Calculated properties

Crystal  Symmetry  Functional  Electron effective mass [electron masses]
Li2TlAsSeS3  Cm  GGA-PBEsol  1.09